clean TiN(100), Mo(CO)6 adsorbed on a full inhibitor layer of diethyl sulfide (bound by Et2S → C2H5S* + C2H5*; 2.2 per nm²), less one molecule per cell,, 1.78 nm² surface unit cell / r²SCAN+rVV10 (remark: the inhibitors move aside, over an unknown barrier) / shortest distance from the molecule's O to the surface's Ti 2.11 Å / shortest distance from the molecule's C to the surface's Ti 2.21 Å / z(Mo, precursor) − z(top heavy atom, undisturbed layer) 0.3 Å / Bader net charge of the adsorbate -1.07 e
amorphous HfO$_2$ surface with an OH density of 6.7 nm⁻², reaction Hf(NMe2)4 → HfC8H24N4(H)* (in which the surface's O-H bond parts, with what it took from the surface in brackets; Hf(NMe2)4 = tetrakis(dimethylamido)hafnium) at a full inhibitor layer of 1-hexyne (bound by BuCCH + OH* → C6H9* + H2O; 5.0 per nm²), less one molecule per cell,, 1.19 nm² surface unit cell / HSE06-D3(BJ)//r²SCAN+rVV10 (remark: not checked against measurements; one patch of a glass that a learned potential made) / ΔE$_r$ for forming the adsorbed products from the non-interacting reactants -0.75 eV
pristine W(110), reaction Mo(cht)(CO)3 → Mo(cht)(CO)2* + CO* (Mo(cht)(CO)3 = tricarbonyl(cycloheptatriene)molybdenum) at a full inhibitor layer of ethanol (bound by EtOH → C2H5O* + ½ H2; 6.7 per nm²), less one molecule per cell,, 1.48 nm² surface unit cell / rev-vdW-DF2//r²SCAN+rVV10 (remark: not checked against measurements; the reference layer relaxed to a lower form) / ΔE$_r$ for forming the adsorbed products from the non-interacting reactants -0.34 eV
amorphous SiO$_2$ surface with an OH density of 4.1 nm⁻², reaction C6H6O3P* + H* → C6H6 + HO3P* at a full inhibitor layer of phenylphosphonic acid (bound by PhPO3H2 + OH* → PC6H6O3* + H2O; 3.4 per nm²), 1.45 nm² surface unit cell / ωB97M-V//r²SCAN+rVV10 (remark: r2SCAN+rVV10 missed its lab check on layers' densities and losses; one patch of a glass that a learned potential made; other bonds change too; the slab has a lower form) / reaction barrier 3.47 eV / largest local barrier along the path, from an on-path minimum 3.49 eV / reaction energy to the adsorbed products 0.21 eV / ΔE$_{rxn}$ to the separated products 0.75 eV / gaseous product desorption energy 0.53 eV
pristine Ru(0001), reaction Ir(MeCp)(chd) → Ir(chd)* + MeCp* (Ir(MeCp)(chd) = (1,3-cyclohexadiene)(methylcyclopentadienyl)iridium), 1.01 nm² surface unit cell / RPBE//r²SCAN+rVV10 (remark: r2SCAN+rVV10 missed its lab check on barriers; a higher saddle may lie on the way; crowded by its periodic images; the adsorbed molecule has a nearly broken bond) / activation barrier relative to the adsorbed state -0.49 eV